Simulation summary

r2SCAN meta-GGA gives the (201) surface of Ta2CoB2 (space group P4/mbm) an adsorption energy of the undissociated H<sub>2</sub>O molecule with the r²SCAN meta-GGA of -1.08 eV.

r2SCAN meta-GGA predicts that ordered Mg<sub>0.75</sub>Zn<sub>0.25</sub>Se (space group No. 215) has a donor level depth E<sub>C</sub> − E<sub>D</sub> (hydrogenic model) of 55.0 meV, an orbit radius of a donor electron in the hydrogenic model of 17.8 Å and a static dielectric constant for point-charge screening of 7.4.

r2SCAN meta-GGA gives the B32 LiIn(110) surface a γ<sub>surf</sub> of 0.55 J m⁻².

DFT (PBEsol) gives the titanium cobalt silicide TiCoSi (space group No. 62) a computed energy gap of 0.00 eV.

r²SCAN+rVV10 predicts that epsilon1-copper germanide (space group No. 59) has a density of 8.95 g/cc, an energy relative to the most stable decomposition products of 1 meV/atom, an atomization energy per atom of 4.11 eV/atom and an electronic DOS g(E<sub>F</sub>) of 0.26 per eV per atom.

r2SCAN meta-GGA gives the copper titanium sulfide Cu<sub>3</sub>TiS<sub>4</sub> (space group No. 215) a largest site-resolved magnetic moment of 0.14 μB, a saturation magnetisation μ_0M_s of 0.06 T, an absolute DOS spin polarization at E<sub>F</sub> of 60 % and an energy gain of the FM state over the most stable alternative spin configuration of 4 meV per magnetic atom.

HSE06 hybrid DFT gives InGa3N4 (space group Cm) a hole Fermi surface complexity factor (HSE06) of 1.4, a HSE06 hole effective mass along the lightest direction of 0.53 m₀, a HSE06 hole effective mass along the heaviest direction of 2.49 m₀, a minimum same-k energy spacing between the topmost valence band and the next near the valence band maximum in HSE06 of 0.05 eV, an assured p-type complexity factor at the HSE06 level of 1.4 and an assured HSE06 hole DOS effective mass of 1.32 m₀.

r2SCAN meta-GGA predicts that SrGeO<sub>3</sub> (strontium germanate) (space group No. 221) has an elongation of the crystal's equilibrium form of 1, a flatness of the Wulff polyhedron of 1, a proportion of the equilibrium particle surface occupied by the dominant facet type of 100 %, an average surface energy γ<sub>avg</sub> of the Wulff particle of 1.004 J m⁻², a formation energy of a 5 nm nanoparticle of -2.350 eV/atom and a sphericity Ψ of the equilibrium particle shape of 0.95.

r²SCAN+rVV10, without spin-orbit coupling, over all directions predicts that In<sub>2</sub>TeS<sub>2</sub> (space group No. 36) has an effective mass of electrons of 0.22 m₀.

the study of adsorption in HSE06 (starting from r²SCAN's structures) predicts that the MnBO<sub>3</sub>(10-1) surface (space group No. 15) has an OH adsorption energy (HSE06) of 1.73 eV.

r²SCAN+rVV10 predicts that Y2SbSe (space group Pmmn) has a r2SCAN full-QHA average linear CTE at 300 K of 12.2 ×10⁻⁶ K⁻¹ and a degree of cancellation of the positive thermal expansivity contribution by negative-γ phonon modes at T = 300 K (r2SCAN meta-GGA) of 0.00 %.

r2SCAN meta-GGA gives Sr<sub>2</sub>Cu(PO<sub>4</sub>)<sub>2</sub> (space group No. 12) a volume per atom of 14.2 Å3/atom.

r²SCAN+U gives gamma-magnesium orthogermanate a shear modulus of elasticity of 109 GPa and a Young's modulus E of 272 GPa. Experiment gives it a shear modulus of 110 GPa (spinel, single crystal, 298 K).

r2SCAN meta-GGA gives the Pr-Fe-Co compound PrFeCo<sub>4</sub> (space group No. 187) a bulk elastic modulus of 135 GPa.

r2SCAN meta-GGA gives rock-salt niobium carbide a computed energy gap of 0.00 eV. Experimentally, NbC (Fm-3m) has a band gap of 0 eV (NaCl type, a metal, no gap).

r2SCAN meta-GGA predicts that the La-Mg-Al compound La<sub>6</sub>Mg<sub>22</sub>Al (space group No. 225) has a heat of formation of -0.10 eV/atom.

r2SCAN meta-GGA gives the (101) surface of LiNi4O5 (space group C2/m) a work function Φ of 4.75 eV.

r2SCAN meta-GGA gives beta-molybdenum disilicide an ε<sub>∞</sub> (r2SCAN) of 25.53.

r²SCAN+rVV10 gives the mercury thallium antimonide HgTl<sub>2</sub>Sb (space group No. 123) a computed energy gap of 0.00 eV.

r2SCAN meta-GGA gives GdMgPd (space group P-62m) a heat of formation of -0.65 eV/atom.

r²SCAN+rVV10 gives the sodium copper telluride NaCuTe<sub>2</sub> (space group No. 129) a volume per atom of 25.1 Å3/atom.

HSE06 hybrid DFT gives dolomite-type SrSn(BO3)2 (space group R-3) a computed lowest direct bandgap of 6.33 eV, a computed band gap including spin-orbit coupling of 5.80 eV, a density of 4.51 g/cc and an energy relative to the most stable decomposition products of -15 meV/atom.

r2SCAN meta-GGA predicts that the hafnium titanium carbide Hf<sub>2</sub>Ti<sub>3</sub>C<sub>4</sub> (space group No. 12) has a volume per atom of 12.4 Å3/atom.

r²SCAN+rVV10 gives CuGeAsS (space group No. 160) a volume per atom of 19.8 Å3/atom.

G0W0 from HSE06 gives Ag<sub>2</sub>HgGeTe<sub>4</sub> (space group No. 82) (start: HSE06) a smallest direct quasiparticle gap from G0W0 on top of HSE06 of 0.69 eV and a difference between the lowest direct and fundamental band gaps (E<sub>dir</sub> − E<sub>g</sub>) from G₀W₀ on top of HSE06 of 0.00 eV.

r2SCAN meta-GGA gives the yttrium rhodium oxide YRhO<sub>3</sub> (space group No. 62) a volume per atom of 11.4 Å3/atom.

r2SCAN meta-GGA predicts that the (001) surface of ZrHg2 (space group I4/mmm) (remark: on (001), next to Hg and Zr) has a DFT-r2SCAN energy of side-by-side H<sub>2</sub> dissociation products of 1.08 eV and a r2SCAN saddle-point energy for H<sub>2</sub> dissociation of 1.13 eV.

r2SCAN meta-GGA predicts that the (110) surface of SrMnGe2O6 (space group C2/c) has an ionisation energy of 5.03 eV.

r²SCAN+rVV10 predicts that Ba2Ag2Se3 (space group C2/m) has a net magnetic moment μ of 0.00 μB/atom.

r²SCAN+rVV10 predicts that the ordered Ga<sub>0.75</sub>Al<sub>0.25</sub>P(110) surface (space group No. 215) has a γ<sub>surf</sub> of 1.09 J m⁻².

HSE06 hybrid DFT predicts that Zn3O(SO4)2 (space group C2/c) has a computed lowest direct bandgap of 5.74 eV.

r2SCAN meta-GGA predicts that the cesium bismuth selenide Cs<sub>3</sub>Bi<sub>7</sub>Se<sub>12</sub> (space group No. 8) has a shear modulus of elasticity of 16 GPa and a Young's modulus E of 40 GPa.